Compound	Space group	System	Theory	Result
TaRh2Al(100) surface	I4/mmm	6.1 Å thin film	SevenNet-l3i5 (machine-learned potential)	surface formation energy 1.92 J m⁻²
BaNiF6	-	film, in (11-20) orientation,, with a thickness of about 11 Å	HSE12	E_vac − E_VBM 11.06 eV